First-principles data

Q: What does r²SCAN on r²SCAN+rVV10 geometries give for a surface Ru atom (bonded to O and 9 Ru, and to S of the adsorbate; 1.1 Å below the adsorbate-free surface's top heavy atom) beside intact adsorbed COS on O(2×2)/Ru(0001) surface with hcp-site O at 1/4 ML coverage (coverage 0.99 per nm²) (remark: partly dissociated, with a bond stretched by over 18%; at best metastable, as a reacted form is lower)?
A: The Bader effective charge of ruthenium in the ground state is 0.29 e and the atoms-in-molecules (AIM) charge on Ru with the core vacancy present and its charge counted is -0.02 e.